Calculated properties

Crystal, Case, Functional, Average Z*_Born(Sr) [e], Average Z*_Born(Hf) [e], Average Z*_Born(Zr) [e], Average Z*_Born(O) [e]
"P21/c Hf₀.₅Zr₀.₅O₂ with 6.25% of the cations replaced by Sr, charge-balanced by O vacancies at 3.12% site concentration", "Hf₁₅Zr₁₅Sr₂O₆₂ SQS supercell, one configuration, matched to the polar phase's (001) plane at +2% biaxial strain, own lowest-energy orientation", r2SCAN+rVV10, 2.68, 5.13, 5.19, -2.58